Simulation summary

We ran ωB97M-V//ωB97X-D3(BJ) on gaseous TeOF4 (name: tetrafluorooxotellurium) and found that its energy of the relaxed cation relative to the cation at the neutral geometry is -0.85 eV and its change in anion energy upon geometry optimization from the neutral structure is -1.47 eV.
We ran B2GP-PLYP-D3(BJ)//ωB97X-D3(BJ) on the dissociative attachment of a free electron to PtBr2(CO) (gas phase, products PtBr(CO)⁻ and Br) (remark: not checked against measurements) and found that its 0 K thermochemical threshold energy is -1.59 eV.
We ran harmonic transition-state theory on rev-vdW-DF2 on the dissociation of adsorbed CH3CH2C into adsorbed CH3CHC and H on Ni(111) (remark: this method missed its lab check on barriers) and found that its log10(kf/s⁻¹) at 200 °C is 5.6, its log10(kf/s⁻¹) at 300 °C is 6.9, its log10(kf/s⁻¹) at 400 °C is 7.8 and its log10 of the reverse rate constant in s⁻¹ at 300 °C, per site at unit coverages is 7.0.
When the dissociative attachment of a free electron to LaF3 (gas phase, products LaF2⁻ and F) is calculated with B2GP-PLYP-D3(BJ)//ωB97X-D3(BJ) (remark: not checked against measurements), the 0 K thermochemical threshold energy is 5.68 eV.
When the dissociation of Al(N(CH3)2)2(Me-amd)* into Al(N(CH3)2)(Me-amd)* and N(CH3)2* on Al/Co-terminated CoAl(110) (Me-amd: N,N'-dimethylacetamidinate) is calculated with rev-vdW-DF2 (remark: the program warned about an electronic state; a lower path, on which other bonds change too, may exist), the length of the breaking Al-N bond in the transition state is 2.82 angstrom, the imaginary frequency of the transition state (magnitude, rigid slab) is 98 cm⁻¹, the transition-state net Bader charge of the adsorbate is -0.12 e and the ZPE correction to the forward barrier is -0.09 eV.
We ran r2SCAN molecular dynamics on one impact of a neutral 25 eV F atom on bare Mo(110) (incident along the normal, on a line that passes 0.87 Å from Mo at the top and 0.84 Å from Mo 2.1 Å below the top, slab at 0 K) (remark: not checked against measurements; one trajectory, not a mean) and found that its final number of broken substrate bonds is 0.00.
We ran RPBE on r2SCAN+rVV10 geometries on one Sn atom on free-standing monolayer graphene with three missing atoms forming a trivacancy (remark: the same calculation in r2SCAN+rVV10 missed its lab check) and found that its Eb at the lowest-energy site, relative to the free atom (positive = bound) is 3.52 eV, its ΔETS for atom permeation, referenced to the gas-phase atom is -2.38 eV, its ΔE_min (ref. adatom on pristine sheet) is -3.55 eV and its ΔETS for passing through the sheet (ref. adatom on pristine sheet) is -2.41 eV.
We ran PBEsol on HSE06 geometries on a vacancy of In in InGaZnO4 in P2/m (Ga and Zn ordered in rows, charge 0, spin 1/2, on the In site with 6 O at a mean 2.19 Å, about C1 symmetry, nucleus: O with 2 Ga at 1.87 to 1.91 Å and 1 Zn at 2.00 Å, 2.76 Å from the atom with the most spin) (remark: the state is in doubt) and found that its a_iso(¹⁷O) is -4.09 MHz, its anisotropic ¹⁷O hyperfine coupling constant b (A∥ = a + 2b) is -4.73 MHz, its electric quadrupole interaction constant eQV_zz/h of O-17 is 4.85 MHz and its net spin within the atom's Voronoi cell is 0.027 electrons.
We ran ωB97M-V//ωB97X-D3(BJ) on the gas-phase dissociation Hf(OMe)2⁺ → Hf(OMe) + OCH3⁺ (rearranged) (remark: not checked against measurements) and found that its energy change on dissociation at 0 K is 5.98 eV.
We ran B2GP-PLYP-D3(BJ)//ωB97X-D3(BJ) on the gas-phase dissociative electron attachment e⁻ + InH2Et → InHEt + H⁻ (remark: not checked against measurements) and found that its 0 K thermochemical threshold energy is 2.40 eV.
We ran HSE06 on r2SCAN geometries on an In atom (bonded to 5 O; 2.91 Å from the defect) at interstitial H (charge -1; as H on metal; nearest metals Zn at 1.7 Å, In at 1.9 Å, Zn at 2.5 Å, In at 2.9 Å and Zn at 3.2 Å) in amorphous In-Ga-Zn oxide (In:Ga:Zn = 1:1:4) (remark: such values missed their lab check, which had only other elements; a learned potential made the glass; usually not the lowest form at this charge) and found that its QCC C_Q for In-115 is 107 MHz.
We ran LDA + Kubo-Greenwood on PBEsol geometries on randomly distributed Al vacancies in Al3Nb in No. 139 (D0₂₂-type, defect concentration 16% on the aluminum sublattice, 12.0 per 100 sites overall, no phonons, direction-averaged) (remark: not checked against measurements; may be somewhat high, as the method gives the perfect crystal a resistivity too; the host has few or slow carriers, so it may be off severalfold; the lattice partly rebuilt itself on relaxing; a cell changed shape, which a film might not allow; not fully relaxed) and found that its ρ0 is 241 μΩ cm and its ρ_res/c (c = defect concentration) is 20 μΩ cm per % of sites.
We ran r2SCAN+rVV10 on a short-circuited Ru(0001)/wurtzite AlN(0001)/Ru(0001) capacitor (10 cation planes thick, hcp Ru strained to fit the film, abrupt single-domain model) (remark: not checked against measurements; sensitive to the k-mesh) and found that its electric displacement field at the center of the film is 135.9 μC cm⁻².
We ran HISS on interstitial Ir in wurtzite GaN in P63mc (net spin 0 μB at charge +3 and 1 μB at charge +2, in a metastable form at charge +2) (remark: one charge is never the lowest (negative U); the carrier changes its orbital on the way; such barriers missed their lab check, and real ones can be far lower) and found that its non-radiative electron-capture barrier by Marcus theory, starting from charge state +3 is 0.17 eV, its classical h⁺ capture barrier (CCD curve crossing, q_initial = +2) is 0.16 eV and its Marcus activation energy for hole capture by the defect in charge state +2 is 0.16 eV.
When tetragonal Hf0.5Zr0.5O2 (P42/nmc) (epitaxially strained to the (101) plane of the polar phase at 0% biaxial strain, in its own lowest-energy orientation, single Hf16Zr16O64 SQS) is calculated with DFT-PBEsol (remark: not checked against measurements), the mean high-frequency relative permittivity is 5.38.
When the aluminum–technetium neutral-atom pair in isolation (lowest electronic state found, classical scattering, repulsive part of the potential, vs. center-of-mass energy) is calculated with scalar-relativistic MP2 (remark: not checked against measurements; less sure, as one determinant describes the pair poorly), the MTCS at 100 eV is 3.64 Å², the MTCS at 300 eV is 2.18 Å², the MTCS at 1000 eV is 1.06 Å² and the MTCS at 3000 eV is 0.507 Å².